Simulation summary

C14 Ni<sub>3</sub>Ti<sub>2</sub>Si / r²SCAN / volume: 12 Å^3/atom
thortveitite (Sc2Si2O7) (C2/m), (110) surface / r2SCAN+rVV10 (remark: about 0.6 eV more on a face of like energy) / electron affinity χ from a semilocal functional: 2.95 eV / depth of the valence band maximum below the vacuum level in semilocal DFT: 7.92 eV